Crystal  System  Functional  Remark  Result
NH2/NH-terminated β-Si3N4(0001) with 6.0 NH2 nm⁻² and 6.0 NH nm⁻²  N atom (in a molecule with no bond to the surface; bonded to 2 C and Si; accepting an H bond from N; one of 3 alike) of intact adsorbed SiH(NMe2)3, coverage 0.67 per nm²  PBEsol ΔSCF on r²SCAN+rVV10 geometries  its lab check passed, but had no case like this  N 1s binding energy (referenced to the vacuum level of the adsorbate-free surface, calibrated to one measured line) 403.31 eV; ΔEB(N 1s) relative to the substrate line 2.76 eV
Ru(0001) surface with a monolayer of hydrogen adsorbed at fcc hollow sites  N atom (in C16H40N4Ta, which has no bond to the surface; bonded to H, 2 C and Ta) of reacted Ta(NtBu)(NEt2)3 (turned into C16H40N4Ta (with H from the slab, with no bond to the surface)), coverage 0.63 per nm²  PBEsol ΔSCF on r²SCAN+rVV10 geometries  its lab check passed, but had no case like this; other products may be lower; the hole is probably overscreened in this small cell  binding energy of the N 1s photoemission line (zero at the Fermi level, calibrated using one measured line) 400.77 eV
bare In0.5Ga0.5As(110)  N atom (bonded to 2 C and Si, and to In of the surface) of intact adsorbed SiMe3(NMe2), coverage 0.69 per nm²  r²SCAN ΔSCF on r²SCAN+rVV10 geometries  its lab check passed, but had no case like this; the alloy is an ordered stand-in  N 1s binding energy (referenced to the vacuum level of the adsorbate-free surface, calibrated to one measured line) 404.11 eV
surface-fluorinated (-111)-oriented monoclinic HfO2 (fluorine areal density 18.3 nm⁻²)  N atom (bonded to 3 H, and to Hf of the surface; donating an H bond to F) of intact adsorbed NH3, coverage 0.76 per nm²  PBEsol ΔSCF on r²SCAN+rVV10 geometries  its lab check passed, but had no case like this; the surface is metastable, as it has a lower form; a bond of the surface opens  N 1s binding energy (referenced to the vacuum level of the adsorbate-free surface, calibrated to one measured line) 406.75 eV
amorphous SiO2 surface at a coverage of 4.1 F atoms per nm²  N atom (bonded to 3 C; one of 2 alike) of intact adsorbed 1,3-dimethylimidazol-2-ylidene, coverage 0.69 per nm²  HSE06 ΔSCF on r²SCAN+rVV10 geometries  its lab check passed, but had no case like this; one small patch, and a learned potential made the glass; the surface is metastable, as it has a lower form  N 1s binding energy (referenced to the vacuum level of the adsorbate-free surface, calibrated to one measured line) 407.35 eV
clean (10-10)-oriented GaN surface  surface N atom (bonded to 3 Ga, and to C of the adsorbate; 0.1 Å below the adsorbate-free surface's top heavy atom) beside intact adsorbed HCOOH, coverage 1.01 per nm²  HSE06 ΔSCF on r²SCAN+rVV10 geometries  its lab check passed, but had no case like this; at best metastable, as a reacted form is lower  N 1s binding energy (referenced to the vacuum level of the adsorbate-free surface, calibrated to one measured line) 402.02 eV; ΔEB(N 1s) relative to the substrate line 0.23 eV
monoclinic HfO2(010) between TiN(001) electrodes with 7.5 more O per nm²  N atom (bonded to 1 N at 1.40 Å and 3 Ti at 2.01 to 2.07 Å; 2.6 Å from the defect's centre; in the electrode's outer plane) at interstitial O (0.3 Å into the electrode from the electrode's outer plane) in a stack  PBEsol ΔSCF on r²SCAN geometries  atoms' shifts narrowly missed their lab check; one small model of the interface; includes a wider rearrangement of the stack; atoms move off their sites  N 1s CEBE (zero at EF, scale calibrated to one measured line) 397.69 eV; N 1s XPS peak shift on the binding-energy scale, measured from the mean position inside the defect-free electrode 0.40 eV; initial-state contribution to the N 1s core-level shift relative to the mean line position inside the electrode without the defect 0.03 eV; final-state contribution to the N 1s core-level shift relative to the mean line inside the electrode without the defect 0.37 eV
bare TiN(100)  surface N atom (bonded to 5 Ti, and to Si of the adsorbate; 0.3 Å above the adsorbate-free surface's top heavy atom) beside the adsorbed product of the step SiMe3(NHSiMe3) → SiMe3* + NHSiMe3*, coverage 0.86 per nm²  PBEsol ΔSCF on r²SCAN+rVV10 geometries  its lab check passed, but had no case like this; the program warned about the relaxation's electronic state; the product may have lower forms  binding energy of the N 1s photoemission line (zero at the Fermi level, calibrated using one measured line) 397.73 eV; ΔEB(N 1s) relative to the substrate line 0.30 eV
adsorbate-free Cu (100) facet  N atom (in N2; bonded to N) of reacted N2O (split into N2 (on Cu) and O (on Cu)), coverage 0.99 per nm²  RPBE ΔSCF on r²SCAN+rVV10 geometries  other products may be lower  binding energy of the N 1s photoemission line (zero at the Fermi level, calibrated using one measured line) 399.48 eV
hydroxylated anatase TiO2(001), with 4.7 terminal OH per nm²  N atom (bonded to H, N and C) of intact adsorbed benzotriazole, coverage 0.78 per nm²  HSE06 ΔSCF on r²SCAN+rVV10 geometries  its lab check passed, but had no case like this; the real surface's full reconstruction is left out  N 1s binding energy (referenced to the vacuum level of the adsorbate-free surface, calibrated to one measured line) 406.88 eV
AlN(10-10), with one NH2 on each top Al and one H on each top N  surface N atom (bonded to 3 Al, and to Al of the adsorbate; 1.7 Å below the adsorbate-free surface's top heavy atom) beside the adsorbed product of the step N-AlEt2* + N2H4 → N-AlEt(NHNH2)* + C2H6 (earlier: AlEt3 monomer binds at N-H and loses Et as C2H6), coverage 1.08 per nm²  r²SCAN ΔSCF on r²SCAN+rVV10 geometries  its lab check passed, but had no case like this; the product may have lower forms  N 1s binding energy (referenced to the vacuum level of the adsorbate-free surface, calibrated to one measured line) 400.91 eV; ΔEB(N 1s) relative to the substrate line 0.05 eV; N 1s core-level shift excluding final-state screening, relative to the same line of the substrate -0.01 eV; final-state (screening) contribution to the N 1s binding energy shift from the substrate line 0.06 eV
OH/H-terminated Si(100)-(2×1) (one of each per dimer, all OH on the same side of the dimer row)  N atom (in a molecule with no bond to the surface; bonded to 2 C; accepting an H bond from O) of intact adsorbed imidazole, coverage 0.85 per nm²  r²SCAN ΔSCF on r²SCAN+rVV10 geometries  the surface is metastable, as it has a lower form  N 1s binding energy (referenced to the vacuum level of the adsorbate-free surface, calibrated to one measured line) 404.20 eV
amorphous Ta2O5 bearing 4.7 OH groups per square nanometer  N atom (in C7H12HfNO; bonded to 2 C and Hf; accepting an H bond from O) of the adsorbed product of the step O-Hf(C5H5)(NMe2)2* + H2O → O-Hf(C5H5)(NMe2)(OH)* + HNMe2 (earlier: HfCp(NMe2)3 binds at O-H and loses NMe2 as HNMe2), coverage 0.79 per nm²  HSE06 ΔSCF on r²SCAN+rVV10 geometries  its lab check passed, but had no case like this; one small patch, and a learned potential made the glass; the surface is metastable, as it has a lower form; the product may have lower forms  N 1s binding energy (referenced to the vacuum level of the adsorbate-free surface, calibrated to one measured line) 402.87 eV
adsorbate-free Pt (111) facet  N atom (in FN; bonded to F, and to Pt of the surface) of reacted NF3 (split into FN (on Pt) and 2 × F (on Pt)), coverage 0.94 per nm²  PBEsol ΔSCF on r²SCAN+rVV10 geometries  its lab check passed, but had no case like this; other products may be lower  binding energy of the N 1s photoemission line (zero at the Fermi level, calibrated using one measured line) 398.50 eV
adsorbate-free Mo (110) facet  N atom (bonded to 2 C and Zr) of intact adsorbed Zr(NEtMe)4, coverage 0.65 per nm²  RPBE ΔSCF on r²SCAN+rVV10 geometries  its lab check passed, but had no case like this; the hole is probably overscreened in this small cell; a charge-transfer final state, so the main line may lie higher  binding energy of the N 1s photoemission line (zero at the Fermi level, calibrated using one measured line) 398.02 eV
OH-terminated β-Ga2O3(010) with 5.8 terminal and 5.8 bridging hydroxyls per nm²  N atom (in C8H24N4Ta; bonded to 2 C and Ta; one of 4 alike) of the adsorbed product of the step O-H* + Ta(NMe2)5 → O-Ta(NMe2)4* + HNMe2, coverage 0.73 per nm²  PBEsol ΔSCF on r²SCAN+rVV10 geometries  its lab check passed, but had no case like this; the product may have lower forms  N 1s binding energy (referenced to the vacuum level of the adsorbate-free surface, calibrated to one measured line) 402.33 eV